r2SCAN+rVV10 gives an MFM capacitor at V = 0 (film: Pca21 Hf0.5Zr0.5O2 (001), both electrodes: W (110)) (8 cation planes, ordered alloy, bcc W strained to the film, abrupt single-domain model, polarization relative to cubic fluorite, pointing from bottom to top, one extra H atom between cation planes 5 and 6 from the bottom, one per 79 Å², neutral cell) (remark: not checked against measurements) a nearest O neighbor distance of the added H, relaxed geometry of 0.97 Å and a nearest Hf neighbor distance of the added H, relaxed geometry of 2.42 Å.